Calculated properties

According to r2SCAN on r2SCAN+rVV10 geometries, a t-HfO2 (001) slab in vacuum (P42/nmc, 6 cation layers) (indexed on a 3.6 × 3.6 × 5.2 Å cell, with 1 × (O replaced by NH) on each face per 25 Å² cell) (remark: not checked against measurements; it may have no barrier to the lower form; only metastable) has a surface energy (mean of both faces, relative to the crystal and free NH3 and H2O at 0 K) of 2.1 J/m², an energy relative to the bulk monoclinic (P21/c) phase and free NH3 and H2O at 0 K of 711.8 meV per cation and an energy change from the bare film (per O replaced by NH, taking up NH3 and giving off H2O, negative if favorable) of 1.028 eV.
At the HSE06 on r2SCAN+rVV10 geometries level, a free-standing Hf0.5Zr0.5O2 slab (parent phase: monoclinic P21/c, orientation: (001), cation layers: 6) (Hf and Zr in alternate planes, with 2 NH3 taken up on each face per 27 Å² cell) (remark: not checked against measurements) shows a surface energy (mean of both faces, relative to the crystal and free NH3 at 0 K) of 0.5 J/m², an energy relative to the bulk monoclinic (P21/c) phase and free NH3 at 0 K of 137.9 meV per cation, an energy of the crystal that it was cut from relative to the bulk monoclinic (P21/c) phase of 0.1 meV per cation and an energy change from the bare film (per NH3 taken up, negative if favorable) of -0.866 eV.
At the r2SCAN on r2SCAN+rVV10 geometries level, a t-ZrO2 (110) slab in vacuum (P42/nmc, 6 cation layers) (indexed on a 3.6 × 3.6 × 5.2 Å cell, 2×1 cell, bare, held to its symmetry) (remark: not checked against measurements; keeps its phase only while its symmetry is held) shows a surface energy (mean of both faces) of 1.8 J/m², an energy relative to the bulk monoclinic (P21/c) phase of 566.0 meV per cation and a magnitude of the difference between its faces' vacuum levels of 0.00 eV.